DFT results

BiTe2 (space group P-3m1) was studied in r2SCAN+D4, from the Fermi surface, where its mean plasma frequency equals 7.28 eV.
YSn (space group Cmcm) was studied in r2SCAN, from the Fermi surface, where its mean plasma frequency equals 3.66 eV.
RuAs (space group Pnma) was studied in r2SCAN, from the Fermi surface, where its mean plasma frequency equals 1.90 eV.
Within r2SCAN+rVV10, from the Fermi surface, Ge5SbTe4 (space group I4/mmm) is found to have a mean plasma frequency of 3.77 eV.
TcPaGe (space group Pnma) was studied in r2SCAN, from the Fermi surface, where its mean plasma frequency equals 1.69 eV.
Within r2SCAN, from the Fermi surface, NiLa2Te6 (space group Amm2) is found to have a mean plasma frequency of 4.09 eV.
MgAg4Cd3 (space group Im-3m) was studied in r2SCAN, from the Fermi surface, where its mean plasma frequency equals 8.50 eV.
Within r2SCAN, from the Fermi surface, Au4Pt (space group R-3m) is found to have a mean plasma frequency of 7.38 eV.
ScHfTe3 (space group R-3) was studied in r2SCAN, from the Fermi surface, where its mean plasma frequency equals 2.05 eV.
Ga3Y4Ca (space group I4/mcm) was studied in r2SCAN, from the Fermi surface, where its mean plasma frequency equals 1.34 eV.
ZnCd2Au (space group Fm-3m) was studied in r2SCAN, from the Fermi surface, where its mean plasma frequency equals 8.91 eV.
ZrHf (space group P-6m2) was studied in r2SCAN, from the Fermi surface, where its mean plasma frequency equals 3.93 eV.
Be3Ni2Zr (space group P6/mmm) was studied in r2SCAN+rVV10, from the Fermi surface, where its mean plasma frequency equals 4.81 eV.
Within r2SCAN+rVV10, from the Fermi surface, Sc15Os5C19 (space group Cm) is found to have a mean plasma frequency of 1.63 eV.
MgCuSi (space group P63/mmc) was studied in r2SCAN, from the Fermi surface, where its mean plasma frequency equals 7.47 eV.
Within r2SCAN+rVV10, from the Fermi surface, TaOF2 (space group P4/mmm) is found to have a mean plasma frequency of 3.15 eV.
AlZn3Cu4 (space group Im-3m) was studied in r2SCAN, from the Fermi surface, where its mean plasma frequency equals 8.32 eV.
Within r2SCAN, from the Fermi surface, RuPaGe (space group Pnma) is found to have a mean plasma frequency of 1.72 eV.
Within r2SCAN+rVV10, from the Fermi surface, Bi2Nd (space group Cmcm) is found to have a mean plasma frequency of 5.23 eV.
Within r2SCAN, from the Fermi surface, G-phase Ni16Ti6Si7 is found to have a mean plasma frequency of 1.87 eV.
Tm2NiGe6 (space group Cmce) was studied in r2SCAN, from the Fermi surface, where its mean plasma frequency equals 2.30 eV.
Within r2SCAN, from the Fermi surface, C15 Os2La (space group Fd-3m) is found to have a mean plasma frequency of 4.15 eV.
Within r2SCAN, from the Fermi surface, Al5Si3 (space group Imma) is found to have a mean plasma frequency of 5.80 eV.
Within r2SCAN, from the Fermi surface, silicon diphosphide (space group Pnnm) is found to have a mean plasma frequency of 3.63 eV.